DFT results

Task: estimate the r2SCAN+rVV10 on rev-vdW-DF2 geometries result for an ordered monolayer of the carboxylic acid C9H18O2 (R-COOH → RCOO* + ½ H2, R = octyl) on (111) face of bare platinum (5 molecules/nm², 1 per cell) (remark: this kind of calculation missed its lab check; such changes were mostly too negative).
Answer: change in work function on coating -2.21 eV

Task: estimate the r2SCAN+rVV10 result for the etch step Cl(g) → Cl (on its neighbour Si), with none of the surface's bonds parted (the first reaction of Cl• near the C-Si back bond of (*Si)2(*SiCl)CCl; C in place of the reacting Si atom) on dimer-reconstructed Si(100)-(2×1) surface with each dimer atom capped by one Cl (surface area of 1.18 nm² per cell) (remark: this method missed its lab check on barriers; a structure isn't fully relaxed; another bond may react more easily; its electronic state is in doubt; semilocal DFT tends to lower or remove radicals' barriers; the etchant has already bound at the start; the saddle may be that of another motion).
Answer: activation barrier (from the start of the path) 0.14 eV

Task: estimate the hybrid DFT (HSE06) result for interstitial hydrogen in amorphous indium gallium magnesium oxide (In:Ga:Mg = 1:1:1) (number of atoms: 154, sample index: 5, Fermi level: CBM, reference: ½H2) (remark: a learned potential made the glass; not checked against measurements).
Answer: formation energy at the most stable site (charge +1) -1.18 eV, formation energy at the most stable site (charge -1, counting only the hydride at -1) 0.46 eV and formation energy at the most stable site (charge -1, as a hydroxyl beside two trapped electrons) -0.22 eV

Q: What does DFT (r2SCAN) give for a Zn atom (neighbours O at 1.94, 1.95 and 1.97 Å; H at 1.79 Å; nearest metal Zn at 3.04 Å; 1.79 Å from the defect) at an O vacancy holding one H (charge 0; as H on metal; the missing O was bonded to 1 Ga and 3 Zn; nearest metals Zn at 1.6 Å, Ga at 1.9 Å, Zn at 2.3 Å, Zn at 2.3 Å and Ga at 3.2 Å) in amorphous oxide of Ga and Zn in the atomic ratio 1:5 (remark: a learned potential made the glass; it may ionize in a larger cell; this form is never the stable one in HSE06)?
A: The net s spin on the atom (in its PAW sphere) is 0.007 electrons, the net p spin on the atom (in its PAW sphere) is 0.014 electrons and the net d spin on the atom (in its PAW sphere) is 0.009 electrons.

Q: What does harmonic transition-state theory on optB88-vdW//rev-vdW-DF2 give for CH3CH2I* dissociation to CH3CHI* + H* on CO/Ir(111) with 7.8 CO species/nm² (in-plane cell area 1.03 nm²) (remark: the same calculation in rev-vdW-DF2 missed its lab check on clean surfaces' barriers; the barrier may be too high, as the path starts above the reactants' lowest state; the layer rearranges into a higher form than its reference, and a lower one may exist)?
A: The log10 of the reaction probability per collision from the gas (300 °C, if the layer doesn't block it) is -10.8.

Task: estimate the HSE06 on r2SCAN geometries result for an In atom (bonded to 5 O; to 6 O without the defect; 2.28 Å from the defect) at an O vacancy holding one H (charge -1; as H on metal; the missing O was bonded to 1 In and 3 Zn; nearest metals Zn at 1.9 Å, Zn at 2.1 Å, In at 2.3 Å, Zn at 2.4 Å and Zn at 2.8 Å) in amorphous In-Zn oxide (In:Zn = 1:2) (remark: such values missed their lab check, which had only other elements; a learned potential made the glass; it may ionize in a larger cell; metals trap two of the electrons, and in HSE06 such forms are almost never as stable as charge +1).
Answer: quadrupole coupling C_Q of ¹¹⁵In 329 MHz

Task: estimate the PBEsol on HSE06 geometries result for N on P's site next to O on P's site in zinc-blende GaP [F-43m] (charge 0, spin 1/2, about Cs symmetry, nucleus: Ga with 4 P at 2.36 Å, 3.89 Å from the atom with the most spin, mean of 2 alike).
Answer: net spin on the atom (in its Voronoi cell) 0.019 electrons

Task: estimate the DFT (PBEsol) result for diffusion of the substitutional S–V_Al complex along the [1-10]-axis Σ3 (112) symmetric tilt grain boundary of NiAl (CsCl type) (remark: not checked against measurements; may depend on the cell's width; the defect's lowest form includes an antisite, and might come apart).
Answer: segregation energy from the same defect in bulk NiAl (negative if bound) -0.69 eV